First-principles data

formula	symmetry	theory	result	experimental value
NiRu4Ir7	P-1	r2SCAN meta-GGA	DOS at EF with SOC 0.97 per eV per atom; binding energy per atom relative to free atoms (SOC included) 6.16 eV atom⁻¹	-
MoMnRh6	P4/mmm	r2SCAN meta-GGA	Mo 4d electron count per atom (filled states) 5.0; occupied Mo 4d band center relative to the Fermi level -3.25 eV; Mn 3d electron count per atom (filled states) 5.5; occupied Mn 3d band center relative to the Fermi level -2.90 eV; Rh 4d electron count per atom (filled states) 8.2; occupied Rh 4d band center relative to the Fermi level -2.98 eV	-
Ba3Mg2Au4Ga2	P-3m1	r2SCAN meta-GGA	ρ × λ (worst axis) 25.2 ×10⁻¹⁶ Ω m²	-
MgTi4GaN2	P-6m2	r2SCAN meta-GGA	CIE L* 76; CIELAB a* -5; b* 3; CIELAB chroma C* 5	-
cubic Ca3PCl3	-	r²SCAN+rVV10 shifted to the HSE06 gap	direct absorption edge (α = 10 μm⁻¹) 3.11 eV; α at 589 nm (direct transitions only) 0.00 per μm; η_max of an ideal 0.5 μm thick solar cell (direct transitions only) 7.8 %	-
CsNaPb2I6	R3	r²SCAN+rVV10	centroid of the occupied I 5p PDOS (E_VBM = 0) -1.49 eV	-
Hf6BP2	P-62m	r2SCAN meta-GGA	ρ × λ (worst axis) 92.2 ×10⁻¹⁶ Ω m²	-
Y2MgRu2	C2/c	r2SCAN meta-GGA	electric field gradient Vzz at Y 5.36 ×10²¹ V/m²; EFG asymmetry parameter η at the Y site 0.54; electric field gradient Vzz at Mg -2.00 ×10²¹ V/m²; EFG asymmetry parameter η at the Mg site 0.41; magnitude of e²qQ/h at the Mg site 9.64 MHz; position of the highest-frequency peak in the magnesium NQR spectrum 2.81 MHz	-
CeFe(PO4)2	P-3	r²SCAN+U	Ce 5d electron count per atom (filled states) 1.0; centroid of the occupied Ce 5d PDOS (E_VBM = 0) -4.48 eV; Ce 4f electron count per atom (filled states) 1.2; centroid of the occupied Ce 4f PDOS (E_VBM = 0) -0.17 eV; Fe 3d electron count per atom (filled states) 5.6; centroid of the occupied Fe 3d PDOS (E_VBM = 0) -7.40 eV	-
Y2AuZn7	P-4m2	r2SCAN meta-GGA	K0 90 GPa	-
AgSbTe2 (silver antimony telluride)	R-3m	r²SCAN+rVV10	modulus of elasticity in shear 21.1 GPa; E 56.5 GPa; Poisson coefficient 0.34; calculated density 7.24 g cm⁻³; bulk modulus under hydrostatic loading 57.3 GPa; elastic anisotropy index Aᵁ 0.74	AgSbTe2 (Fm-3m): density 7.12 g/cm³ (X-ray density), bulk modulus 45 GPa
TaNb2Te4Se2	P3m1	r²SCAN+rVV10	magnetic moment per atom 0.00 μB/atom	-
BaMg4Si3	P4/mmm	r2SCAN meta-GGA	average QTAIM charge of Ba 1.18 e; average QTAIM charge of Mg 1.52 e; average QTAIM charge of Si -2.42 e	-
ZrIrB4	Pbam	r2SCAN meta-GGA	absorptive part ε2 of the interband dielectric function averaged from 800 to 2500 nm 43	-
Hf2Ti3Sb2	C2/m	r2SCAN meta-GGA	C11 174 GPa; C12 90.1 GPa; C13 58.3 GPa; C22 155 GPa; C23 92.3 GPa; C33 174 GPa	-
HfMnSi	Pnma	r2SCAN meta-GGA	d ln M/d ln V 1.22; bulk modulus under hydrostatic loading 137 GPa	-
Y3GaSe6	Cmc21	r²SCAN+rVV10	hole effective mass along a 0.26 m0; mh* (∥ c) 1.0 m0; mh* (∥ b) 37 m0	-
RbCuRuF6	C2/c	HSE06 hybrid DFT	size of the largest magnetic moment inside any copper atomic sphere 0.82 μB; size of the largest magnetic moment inside any ruthenium atomic sphere 0.65 μB	-
Ba8As5Cl	I-4	r²SCAN+rVV10 shifted to the HSE06 gap	static index of refraction (electronic only) 2.83; optical dielectric constant 8.00; index of refraction at 589 nm 3.67; static electronic birefringence 0.086; birefringence Δn at 589 nm 0.021; direct absorption edge (α = 1 μm⁻¹) 1.69 eV	-
Ti2Mn3Si	P6_3/mmc	r2SCAN meta-GGA	real part of the dielectric constant at a wavelength of 633 nm -0.06; imaginary part of the dielectric function at 633 nm 26	-
La2MgPd3P4	P-4m2	r2SCAN meta-GGA	La 5d electron count per atom (filled states) 2.1; occupied La 5d band center relative to the Fermi level -3.42 eV; La 4f electron count per atom (filled states) 0.2; occupied La 4f band center relative to the Fermi level -2.08 eV; Pd 4d electron count per atom (filled states) 9.2; occupied Pd 4d band center relative to the Fermi level -4.02 eV	-
TaV2Pt	Ama2	r2SCAN meta-GGA	unscreened plasma frequency 2.66 eV; Fermi-surface rms average of vF 2.14 ×10⁵ m/s; product of resistivity and mean free path 16.3 ×10⁻¹⁶ Ω m²; plasma frequency along the direction where it is lowest 2.15 eV; maximum plasma frequency 2.90 eV; product of resistivity and electron mean free path along the most favourable axis 14.0 ×10⁻¹⁶ Ω m²	-
Eu2BN2Cl	R-3m	r2SCAN meta-GGA	Eu 5d PDOS at EF (states/eV/Eu atom) 0.002; Eu 4f PDOS at EF (states/eV/Eu atom) 0.12; B 2p PDOS at EF (states/eV/B atom) 0.001; N 2p PDOS at EF (states/eV/N atom) 0.002; Cl 3p PDOS at EF (states/eV/Cl atom) 0.001	-
BiCu2O2(AsO4)	Pnma	r2SCAN meta-GGA	modulus of elasticity in shear 35.7 GPa; E 93.1 GPa; Poisson coefficient 0.30; calculated density 6.78 g cm⁻³; bulk modulus under hydrostatic loading 72.9 GPa; elastic anisotropy index Aᵁ 1.6	-